## (110) Ga5Ni2Y surface (space group Immm), no spin
r2SCAN results
surface energy: 1.26 J m⁻²

## (10-11) Ga10CaO16 surface (space group R3m)
r2SCAN results
surface energy: 1.09 J m⁻²

## (121) ordered BeSn0.5Si0.5P2 surface (space group I-4)
r2SCAN results
surface energy: 1.13 J m⁻²

## (211) ZnSr2N2 surface (space group I4/mmm)
r2SCAN results
surface energy: 0.76 J m⁻²

## (100) YSb3Se6 surface (space group P21/m)
r2SCAN+rVV10 results
surface energy: 0.27 J m⁻²

## (0001) Zn2AgCs2 surface (space group R-3m)
r2SCAN results
surface energy: 0.11 J m⁻²

## (33-1) Cd3Se2S surface (space group Cc)
r2SCAN results
surface energy: 0.40 J m⁻²

## (013) CdCa2Sb2 surface (space group Pnma)
r2SCAN+rVV10 results
surface energy: 0.74 J m⁻²

## Ca3YZn4 (space group P4/mmm), (001) surface
r2SCAN results
surface energy: 0.97 J m⁻²

## (110) cubic indium germanate surface
r2SCAN results
surface energy: 1.31 J m⁻²

## (101) TlEr3S surface (space group Pnma)
r2SCAN results
surface energy: 1.13 J m⁻²

## (100) Ag7Te2Br3 surface (space group Cmc21)
r2SCAN results
surface energy: 0.09 J m⁻²

## Ca(IO3)2·H2O (space group P21/c), (11-1) surface
r2SCAN results
remark: perhaps lowered by a distortion
surface energy: 0.38 J m⁻²

## Sr3Rh8B6 (space group Fmmm), (012) surface
r2SCAN results
surface energy: 1.68 J m⁻²

## (110) ReBiO4 surface (space group Cmcm)
r2SCAN results
surface energy: 0.99 J m⁻²

## (11-20) BiHgNa3 surface (space group R3m)
r2SCAN+rVV10 results
surface energy: 0.40 J m⁻²

## (0001) InGeTe surface (space group R-3m)
r2SCAN results
surface energy: 0.03 J m⁻²

## (111) Cr2Ti surface (space group Fd-3m), no spin
r2SCAN results
surface energy: 3.41 J m⁻²

## (11-21) Mn2CaAs2 surface (space group P-3m1)
r2SCAN results
surface energy: 1.19 J m⁻²

## CaCd7O8 (space group P-6m2), (10-10) surface
r2SCAN results
surface energy: 0.84 J m⁻²

## (110) Tl2Ho6C surface (space group Fm-3m)
r2SCAN results
surface energy: 1.23 J m⁻²

## (110) NiLaSi2 surface (space group Cmcm), no spin
r2SCAN results
surface energy: 1.35 J m⁻²

## (11-1) dithallium tritelluride surface (space group C2/c)
r2SCAN results
surface energy: 0.17 J m⁻²

## (110) CsCl-type AuGd surface
r2SCAN results
surface energy: 1.01 J m⁻²